First-principles data

a-Al$_{2}$O$_{3}$ with an OH site density of 7.2 sites/nm², reaction O-H* + SiMe3(NMe2) → O-SiMe3* + HNMe2 (SiMe3(NMe2) = (dimethylamino)trimethylsilane), A = 1.11 nm², P = 10 Pa / transition-state theory on ωB97M-V//r2SCAN+rVV10 (remark: r2SCAN+rVV10 missed its lab check on sticking probabilities; a higher saddle may lie on the way; one patch of a glass that a learned potential made; the saddle may be that of another motion; the slab has a lower form) / log10 of the net turnover frequency in s⁻¹ at 150 °C, neglecting competing reactions: 0.5 / log10 of the net turnover frequency in s⁻¹ at 250 °C, neglecting competing reactions: -0.1 / log10 of the net turnover frequency in s⁻¹ at 350 °C, neglecting competing reactions: -0.6 / log10 of the net turnover frequency in s⁻¹ at 450 °C, neglecting competing reactions: -0.9
methylated a-SiO$_{2}$ (SiOCH model) with 2.8 Si-CH$_{3}$ and 1.4 OH per nm², inhibitor layer of 1,3-dimethylimidazol-2-ylidene (bound by IMe + H* → C5H9N2*), supercell area of 1.45 nm² / r2SCAN+rVV10 (remark: this method missed its lab check on layers' densities and losses; one more molecule would fit; one patch of a glass that a learned potential made; the slab may have a lower form; this layer may not form) / saturation density of molecules, until sites are exhausted or further molecules bind over 0.7 eV more weakly than the first: 0.7 molecules per nm²
clean (110) surface of molybdenum, reaction Mo(NtBu)2(NMe2)2 → Mo(NtBu)2(NMe2)* + NMe2* (Mo(NtBu)2(NMe2)2 = bis(tert-butylimido)bis(dimethylamido)molybdenum) at a full inhibitor layer of trimethoxy(propyl)silane (bound by Si(nPr)(OMe)3 → SiC5H13O2* + CH2O* + ½ H2; 2.0 per nm²), A = 1.54 nm², P = 10 Pa / transition-state theory on optB88-vdW//r2SCAN+rVV10 (remark: not checked against measurements; the inhibitors move aside, over an unknown barrier; with estimated vibrations) / Arrhenius activation energy at 250 °C, relative to the adsorbed state: 2.60 eV / log k (base 10, k in s⁻¹) for the surface reaction from the adsorbed state at 250 °C: -16.6 / log10 of the site-normalized forward reaction rate in s⁻¹ at 250 °C, treating the reaction as irreversible: -22.1
β-Si3N4(0001) with 6.0 NH2 and 6.0 NH per nm², reaction N-SiH2I* + NH2 → N-SiH2(NH2)* + I (ligand's substitution by a radical; following N-H* + SiH2I2 → N-SiH2I* + HI; the grafted Si is bonded to one NH of the surface), 1.50 nm² cell / HSE06-D3(BJ)//r2SCAN+rVV10 (remark: not checked against measurements; its electronic state is in doubt) / ΔE$_{rxn}$ from separated reactants to products still adsorbed on the surface: -1.33 eV / desorption energy E$_{des}$ of the gaseous product: 0.48 eV
clean (0001) surface of ruthenium, reaction Si(nBu)(OH)3 → C4H11O3Si* + H* (by C-H scission; Si(nBu)(OH)3 = butyltrihydroxysilane), supercell area of 1.01 nm² / r2SCAN+rVV10 (remark: this method missed its lab check on barriers; crowded by its periodic images) / activation barrier from the adsorbed state: 0.46 eV / transition-state level, with the zero of energy at the separated reactants: -1.24 eV
otherwise H-terminated Si(001)-(2×1), reaction SiH4(g) → SiH3* + H* (dissociative adsorption; SiH3 goes to the Ge atom and H to the Si atom) at the two atoms of one dimer (bare Si and bare Ge), surface supercell of 2.36 nm² / HSE06-D3(BJ)//r2SCAN+rVV10 (remark: r2SCAN+rVV10 missed its lab check on barriers) / activation energy from the adsorbed state: 0.32 eV / ΔE‡ measured from the infinitely separated reactants: -0.13 eV / reverse activation energy: 2.08 eV / overall barrier height, largest energy difference between any state and a later, higher one: 0.32 eV
Cl-terminated Si(001)-(2×1), reaction C (second layer) + Si (top layer) → C (top layer) + Si (second layer) (direct exchange between the top two layers; the two bonded atoms swap places directly, with no adatom or vacancy to help), surface supercell of 2.36 nm² / transition-state theory on RPBE//r2SCAN+rVV10 (remark: not checked against measurements) / log10(k/s⁻¹) at 400 °C: -9.9 / log10(k/s⁻¹) at 600 °C: -4.5 / log10(k/s⁻¹) at 800 °C: -1.2 / log10(k/s⁻¹) at 1000 °C: 1.1
clean TiN(100), reaction [C4H9S]* + Ru(EtCp)2 → EtCp* + [C4H9S]Ru(EtCp) (Ru(EtCp)2 = bis(ethylcyclopentadienyl)ruthenium) at a full inhibitor layer of butanethiol (bound by BuSH → C4H9S* + ½ H2; 5.6 per nm²), A = 1.78 nm², P = 10 Pa / transition-state theory on r2SCAN+rVV10 (remark: not checked against measurements; from a constrained structure, not a true saddle; its electronic state is in doubt; the final products' energy is unknown; the reference layer relaxed to a lower form; with estimated vibrations) / log10 of the net turnover frequency in s⁻¹ at 150 °C, neglecting competing reactions: -86.4 / log10 of the net turnover frequency in s⁻¹ at 250 °C, neglecting competing reactions: -70.0 / log10 of the net turnover frequency in s⁻¹ at 350 °C, neglecting competing reactions: -58.9